Calculated properties

Formula; Symmetry; Case; Functional; Result
KSi3As3; Pmn2_1; -; r2SCAN+rVV10; ΔHf -0.3 eV/atom
Hg4K3RbSb4Te10Se2; P1; -; Boltzmann equation in r2SCAN; "wave-like tunneling fraction of the lattice thermal conductivity at room temperature from the Boltzmann transport equation with r2SCAN 39.00 %; ratio of largest to smallest principal lattice thermal conductivity at room temperature from the phonon Boltzmann equation at the r²SCAN level 1.94; 300 K lattice thermal conductivity (LTC) in the lowest-κ direction from r2SCAN Boltzmann transport calculations 0.17 W/m-K; r2SCAN Boltzmann-equation mean phonon linewidth relative to frequency at room temperature 7.20 %; average lattice thermal conductivity at room temperature (r2SCAN) 0.26 W/m-K"
PdFeSi; P-62m; -; DFT (r2SCAN); "shear modulus 63 GPa; Young's modulus E 169 GPa"
stannite CZGeS; -; -; DFT (r2SCAN); maximum directional lattice thermal conductivity at room temperature from the Boltzmann transport equation with r2SCAN 9.76 W/m-K
AlZnY2SiAsO2; R3m; -; r2SCAN+rVV10; "shear modulus 62 GPa; Young's modulus E 154 GPa"
BeOsSi; Fdd2; -; DFT (r2SCAN); energy relative to competing phases -111 meV atom⁻¹
Hg2CdAsF7; P31c; -; r2SCAN+rVV10; ΔHf -1.9 eV/atom
Ti3C2Se; P-3m1; -; anisotropic Eliashberg theory in r2SCAN; r2SCAN superconducting critical temperature from the anisotropic Eliashberg equations 0.0 K
BeZn2CdTe4; P-4m2; -; DFT (r2SCAN); high-frequency dielectric constant ε∞ (r2SCAN) 7.55
ZrNb2SnH6; I4/mmm; (109) surface; DFT (r2SCAN); specific surface energy 0.9 J/m²
caesium hexafluorotantalate; R-3; -; DFT (r2SCAN); mean atomic volume 18 Å³/atom
BaLaO2; I41/amd; -; DFT (r2SCAN); net spin moment 0.0 Bohr magnetons per atom
Mg2Bi4NaO4F9; Cmc2_1; -; DFT (r2SCAN); electron effective mass m* 0.67 m0
Ir7OsSc4Lu4; P-43m; -; phonons alone in r2SCAN, at 300 K; electron mean free path λ at room temperature (r2SCAN) 80.9 nm
Cs3BaBi4O12; Im-3m; -; r2SCAN+rVV10; "current spin polarization (I_maj − I_min)/(I_maj + I_min) 0.00 %; rms electron velocity at the Fermi level 8.82 10⁵ m/s; smallest principal plasma frequency 2.74 eV; product of bulk resistivity and electron mean free path 57.4 10⁻¹⁶ Ω m²; resistivity × electron MFP, best axis 57.4 10⁻¹⁶ Ω m²; ρλ along the worst axis 57.4 10⁻¹⁶ Ω m²"
SnBeRb2Te4(001) surface; Fddd; -; r2SCAN+rVV10; specific surface energy 0.1 J/m²